## SnCdPb₂Te₄ (#10)
WC results
calculated band gap: 0.00 eV

## Sr2HfS4 (Pbam), -1% uniaxial strain along [010]
Hartree-Fock+SOC results
calculated band gap: 8.68 eV

## GaInPSb (#156), [0001], [11̄00] shear strain component = +6.75%
r2SCAN results
energy relative to the unstrained cell: 10.01 meV/atom
shear stress: 1.728 GPa

## ZnIrLa (#187)
HSE06 results
lowest optical phonon at the zone centre (negative if imaginary): 61.72 cm⁻¹

## AlAgCo₂ (#156), +1% [11̄00] uniaxial strain
PBEsol+DMFT results
largest lasting moment of a d shell in the paramagnet: 1.292 μB
largest instantaneous moment of a d shell: 1.780 μB
mass enhancement of the quasiparticles: 3.035

## AlCu₂ScO₄ (#164)
PBEsol results
mean electron mass: 0.60 electron masses

## AlGa₃P₄ (#8)
r2SCAN results
lattice constant a: 13.01 Å
lattice constant b: 3.848 Å
lattice constant c: 6.663 Å
density: 3.638 g/cm³
mean distance to the nearest neighbour: 2.296 Å
β of the conventional cell: 99.83 °

## PdRhSc₂ (#123)
LDA results
energy of formation: -0.96 eV per atom